Calculated properties

PBEsol on r²SCAN geometries run on IrSi [Pnma, No. 62], Fe diffusing by the vacancy mechanism, Ir-substitutional, in a pair with V_Ir, axes chosen so that c > a > b (remark: not checked against measurements) finished: impurity–vacancy binding energy (positive if attractive) = 0.01 eV
RPBE on r²SCAN geometries run on SiTi [Pnma, No. 62], Y diffusing by the vacancy mechanism, on the Ti site, paired with a V_Ti, axes b < c < a (remark: not checked against measurements) finished: impurity–vacancy binding energy (positive if attractive) = 0.10 eV
RPBE on r²SCAN geometries run on NTi [Fm3̄m, No. 225], In diffusing by the vacancy mechanism, substitutional on the N site, paired with V_N (remark: not checked against measurements) finished: impurity–vacancy binding energy (positive if attractive) = 0.21 eV
r2SCAN run on B₂Ta [P6/mmm, No. 191], Zr diffusing by the vacancy mechanism, substitutional on the Ta site, paired with V_Ta (remark: not checked against measurements; the ideal crystal is unstable in this method) finished: impurity–vacancy binding energy (positive if attractive) = 0.00 eV
PBEsol on r²SCAN geometries run on Ta2C [P-3m1], Bi migration by the vacancy mechanism, on Ta's site, paired with a vacancy of Ta (remark: not checked against measurements) finished: impurity–vacancy binding energy (positive if attractive) = 2.53 eV
r2SCAN run on CZr [Fm3̄m, No. 225], Re diffusing by the vacancy mechanism, substitutional on the Zr site, paired with V_Zr (remark: not checked against measurements) finished: impurity–vacancy binding energy (positive if attractive) = 1.30 eV
RPBE on r²SCAN geometries run on VN [P-6m2], Al migration by the vacancy mechanism, starting from Al on N's site and a vacancy of N, whose lowest pair has Al moved to V's site (remark: not checked against measurements; a structure wasn't relaxed in its final electronic state; the host rearranges differently round the pair and the lone vacancy) finished: impurity–vacancy binding energy (positive if attractive) = 0.62 eV
PBEsol on r²SCAN geometries run on Nb4N3 [I4/mmm], Fe migration by the vacancy mechanism, on Nb's site, paired with a vacancy of Nb (remark: not checked against measurements) finished: impurity–vacancy binding energy (positive if attractive) = 0.01 eV